Simulation summary

amorphous Si3N4 with 4.3 NH2 and 4.3 NH per nm², reaction [C5H9O2]* + Hf(NMe2)4 → NMe2* + [C5H9O2]Hf(NMe2)3 (Hf(NMe2)4 = tetrakis(dimethylamido)hafnium) at a full inhibitor layer of pivalic acid (bound by tBuCOOH + NH2* → C5H9O2* + NH3; 3.4 per nm²), 1.16 nm² cell, gas at 10 Pa
functional: transition-state theory on r2SCAN+rVV10
remark: not checked against measurements; from a constrained structure, not a true saddle; its edge-sharing tetrahedra may be unusually reactive; one patch of a glass that a learned potential made; other bonds change too; the slab has a lower form; with estimated vibrations
Arrhenius parameter Ea for the rate constant from the adsorbed state at 250 °C: 5.64 eV
log10 of the prefactor of the reaction from the adsorbed state in s⁻¹ at 250 °C: 8.6
decadic logarithm of the rate coefficient in s⁻¹ for reaction out of the adsorbed state at 250 °C: -45.8
log10 of the reaction probability per impingement at T = 250 °C: -59.7

SiO2 on 4H-SiC(11-20), mean line of the regular O atoms inside the amorphous SiO2 in a stack
functional: HSE06 ΔSCF
remark: one small model of the interface
binding energy of the oxygen 1s core level from the top of the 4H-SiC valence band, calibrated using one experimental line: 530.80 eV

isolated neutral Zr–Sb atom pair, CM-frame energies, classical scattering off the repulsive wall of the lowest electronic state found
functional: scalar-relativistic PBE0
remark: not checked against measurements
cross section for momentum transfer at an energy of 100 eV: 5.48 Å²
cross section for momentum transfer at an energy of 300 eV: 3.40 Å²
cross section for momentum transfer at an energy of 1000 eV: 1.87 Å²
cross section for momentum transfer at an energy of 3000 eV: 1.00 Å²

tellurium-doped InP (F-43m) with a dopant concentration of 6.1×10²⁰ atoms/cm³ (3.12% of the phosphorus replaced), periodically arranged neutral impurities, cell dimensions from r2SCAN+rVV10 for the undoped crystal, no spin-orbit interaction
functional: LAK on r2SCAN geometries
remark: not checked against measurements
rigid-band Fermi level above the CBM of the pristine host at the same electron density: 0.819 eV
D(EF) for rigid bands of the pure host at matched electron density: 5.2e+21 per eV per cm³

surface reaction IrF6* + Zn* ⟶ IrF5* + ZnF* on the Ir(111) slab
functional: harmonic transition-state theory on r2SCAN+rVV10//rev-vdW-DF2
remark: the same calculation in rev-vdW-DF2 missed its lab check on barriers
log10 of the forward rate constant in s⁻¹ at 200 °C, per site at unit coverages: 12.2
log10 of the forward rate constant in s⁻¹ at 300 °C, per site at unit coverages: 12.1
log10 of the forward rate constant in s⁻¹ at 400 °C, per site at unit coverages: 12.1
lg(k_rev/s⁻¹) at 300 °C, site-normalised, unit coverages: -3.3

IrAl (110) face, CsCl-type, carrying 4.0 deposited oxygen atoms per square nanometre, put down at random and annealed, sample-averaged (N = 2), 101 Å² surface area per cell
functional: PBEsol + Boltzmann transport
remark: the same calculation in r2SCAN missed its lab check on pure metals; a wider cell would probably scatter more
drift-momentum loss fraction 1 − p on electron scattering (specular = 0): 0.524
surface-scattering contribution to the resistivity–thickness product per surface, thick-film limit, averaged over current directions: 21.41 μΩ cm nm
(ρ − ρ_bulk)·d per surface of a thick film, current parallel to [001]: 16.87 μΩ cm nm
(ρ − ρ_bulk)·d per surface of a thick film, current parallel to [1-10]: 25.77 μΩ cm nm

Si dangling bond (backed by three Si) with N in place of the Si near the interface of nitrided SiO2 on Si(001), z = 1.4 Å into Si, with z = 0 at interface 1
functional: HISS
remark: one site in one model; shallow levels aren't counted
defect charge stable across the Si bandgap: 0.00 e

periodic (110) heterostructure of rutile-structured TiO2 and HfO2, 1/1 cation-plane stacking, zero stress, Pm symmetry, ideal rutile axes a ≤ b
functional: PBEsol on r2SCAN+rVV10 geometries
remark: not checked against measurements
a-axis Born effective charge averaged over the Ti atoms: 5.12 e
average Born effective charge of Ti along the b axis: 5.12 e
average c-axis Born charge of titanium: 6.80 e
a-axis Born effective charge averaged over the Hf atoms: 5.78 e
average Born effective charge of Hf along the b axis: 5.78 e
average c-axis Born charge of hafnium: 6.16 e

amorphous InGaZnO4 surface bearing 6.9 OH groups per nm², reaction O-H* + Hf(NMe2)4 → O-Hf(NMe2)3* + HNMe2 (Hf(NMe2)4 = tetrakis(dimethylamido)hafnium) at a full inhibitor layer of butanethiol (bound by BuSH + OH* → C4H9S* + H2O; 5.2 per nm²), supercell area 1.16 nm², p_gas = 10 Pa
functional: transition-state theory on optB88-vdW//r2SCAN+rVV10
remark: not checked against measurements; from a constrained structure, not a true saddle; one patch of a glass that a learned potential made; the final products' energy is unknown; the slab has a lower form; with estimated vibrations
common logarithm of the net per-site reaction rate in s⁻¹ at 150 °C, competition from other reactions ignored: -58.4
common logarithm of the net per-site reaction rate in s⁻¹ at 250 °C, competition from other reactions ignored: -48.3
common logarithm of the net per-site reaction rate in s⁻¹ at 350 °C, competition from other reactions ignored: -41.5

amorphous SiO2 surface bearing 4.1 OH groups per nm², reaction O-H* + MoO2Cl2 → O-MoO2Cl* + HCl at a full inhibitor layer of butylphosphonic acid (bound by BuPO3H2 + OH* → PC4H10O3* + H2O; 3.4 per nm²), less one molecule per cell,, slab cell with a surface area of 1.45 nm²
functional: rev-vdW-DF2//r2SCAN+rVV10
remark: not checked against measurements; one patch of a glass that a learned potential made; the slab has a lower form
ΔE, separated reactants → adsorbed products: -0.12 eV

the aqueous cleavage of the Si-F bond of Si(SiH3)3-F (a cluster model of silicon after a halogen's etch) by OH⁻, 3 further explicit waters, etchant at 1 mol/L, associative path
functional: ωB97M-V/C-PCM//B3LYP-D4
remark: this method missed its lab check; the change with temperature is unreliable; rough, as its top isn't a saddle
base-10 logarithm of the per-bond Eyring rate in s⁻¹ at 80 °C and an etchant concentration of 1 mol L⁻¹: 8.6

CHC(O)CHCCHC(a) → CCHCCHCO(a) + CH(a) on the ruthenium (0001) surface
functional: optB88-vdW//rev-vdW-DF2
remark: the same calculation in rev-vdW-DF2 missed its lab check
activation barrier relative to the adsorbed reactant: 0.30 eV

ordered InAs0.25P0.75 in P-43m, No. 215, point defect O_i, ordered alloy
functional: DFT-HSE06
nearest-neighbour O–P distance, charge state 0: 1.58 Å

C6* (chain) → 2 CCC* on Mo(321), chain-C6: a chain of bare carbon atoms
functional: harmonic transition-state theory on r2SCAN+rVV10//rev-vdW-DF2
remark: the same calculation in rev-vdW-DF2 missed its lab check on barriers
log10(kf/s⁻¹) at 200 °C: 3.1
log10(kf/s⁻¹) at 300 °C: 4.9
log10(kf/s⁻¹) at 400 °C: 6.2
lg(k_rev/s⁻¹) at 300 °C, site-normalised, unit coverages: 0.9

amorphous Al2O3 with 7.2 OH per nm², butylsilane adsorbed, 1.11 nm² cell
functional: HSE06-D3(BJ)//r2SCAN+rVV10
remark: not checked against measurements; includes a surface proton's move; one patch of a glass that a learned potential made; the slab has a lower form
E_ads of the molecule (negative = bound): -0.90 eV

amorphous InGaZnO_x (In/Ga/Zn molar ratio 10/1/1), O atom (bonded to 4 In; to 3 In without the defect; 3.62 Å from the defect) at interstitial H (charge -1; as a hydroxyl; nearest metals In at 2.6 Å, Ga at 2.6 Å, Ga at 2.8 Å, In at 2.8 Å and In at 3.1 Å)
functional: LAK on r2SCAN geometries
remark: such values missed their lab check; a learned potential made the glass; it may ionize in a larger cell; metals trap two of the electrons, and in HSE06 such forms are almost never as stable as charge +1; includes a lasting rearrangement of the glass
¹⁷O quadrupolar coupling constant C_Q: -3.10 MHz